Within RPBE//rev-vdW-DF2, OH adsorbed on Ir(211) precovered with 9.1 O per nm² (1.09 nm² cell) (remark: the same calculation in rev-vdW-DF2 missed its lab check on clean surfaces; the layer rearranges into a higher form than its reference, and a lower one may exist; the layer has a lower arrangement that the search missed; the search may have missed a lower arrangement of the layer) is found to have an E_f (vs. H2O(g), H2(g)) of 0.70 eV and a ΔE_ads relative to the clean surface (positive = weaker adsorption) of 0.99 eV. Within r2SCAN+rVV10//rev-vdW-DF2, CH3CHC on the Al/Cu-terminated (101) facet of the θ phase of CuAl2 (remark: the same calculation in rev-vdW-DF2 missed its lab check) is found to have an E_f (vs. CH4(g), H2(g)) of 3.57 eV.